DFT results

Ni3PdSb3 (R-3m, no. 166) by r²SCAN+rVV10 (remark: the magnetic order is undecided) => magnetic moment 0.04 μB per atom
Zr2Nb4Mn7 (R-3m) by r2SCAN => magnetic moment 0.00 μB per atom
Hf2TiNbGa2 (P-3m1, no. 164) by r2SCAN => shear modulus 69 GPa, Young's modulus 176 GPa
SnP2S7 (C2/c, no. 15) by r²SCAN+rVV10 => density 2.77 g/cm³, energy above competing phases 19 meV/atom, cohesive energy 3.53 eV/atom
Fe2NbSn (Fm-3m, no. 225) by PBEsol => density 9.50 g/cm³, states at Fermi level 0.38 per eV per atom
TaOsB (Pmma, no. 51) by r2SCAN => magnetic moment 0.00 μB per atom
Sc2ZrO5 (P2_1/c, no. 14) by r2SCAN => volume 11.7 Å³ per atom
Mo7Si3 (P1) by r2SCAN => magnetic moment 0.00 μB per atom
Zn3ZrS5 (Pmn21) by PET-MAD, harmonic, on a structure that the potential relaxed and DFT didn't => lowest optical phonon at Γ (negative if imaginary) by a learned potential 10 cm⁻¹, highest phonon at Γ without the LO shift by a learned potential 396 cm⁻¹, lowest phonon among the waves that double the cell (negative if imaginary) by a learned potential 5 cm⁻¹, most imaginary phonon (negative, or 0 if there is none) by a learned potential 0 cm⁻¹, top of the phonon spectrum by a learned potential 397 cm⁻¹, mean phonon frequency by a learned potential 211 cm⁻¹
Au2Ga2SiO4 (R-3, no. 148) by r2SCAN => density 6.88 g/cm³, energy above competing phases 228 meV/atom, cohesive energy 4.76 eV/atom, states at Fermi level 0.07 per eV per atom
LaSc3InN5 (P1, no. 1) by r2SCAN => magnetic moment 0.00 μB per atom
LaMnNi2 (P2/c, no. 13) by r2SCAN => density 6.98 g/cm³, energy above competing phases 44 meV/atom, cohesive energy 4.35 eV/atom, states at Fermi level 0.56 per eV per atom